DFT results

DFT-PBEsol gives a TiPdSi2(010) slab (P21/m) (3.5-Å-thick slab) a N(E) within ~0.2 eV of E_F of 0.786 states/eV per atom.

DFT (LDA) predicts that TiWC (P3m1) has a N(E) within ~0.2 eV of E_F of 0.396 states/eV per atom and an average Fermi velocity of 2.158 10⁵ m/s.

DFT-PBE predicts that a LaIn3(111) slab (Pm-3m) (5.4-Å-thick slab) has a N(E) within ~0.2 eV of E_F of 0.541 states/eV per atom.

DFT (LDA) predicts that a hcp Fe(0001) slab (3.8-Å-thick slab) (remark: doubtful) has a N(E) within ~0.2 eV of E_F of 1.900 states/eV per atom.

DFT-PBE gives an Ag2CuSn(100) slab (Pmn21) (9.2-Å-thick slab) a N(E) within ~0.2 eV of E_F of 0.268 states/eV per atom.

WC predicts that a MnP-type NiSi(001) slab (11.2-Å-thick slab) has a N(E) within ~0.2 eV of E_F of 0.386 states/eV per atom.

DFT-PBE predicts that a HfNbAlC(11-20) slab (P-3m1) (8.0-Å-thick slab) has a N(E) within ~0.2 eV of E_F of 0.685 states/eV per atom.

r2SCAN+SOC predicts that a (001) film of RuCoSi2 (about 9 Å thick) has a N(E) within ~0.2 eV of E_F of 0.413 states/eV per atom.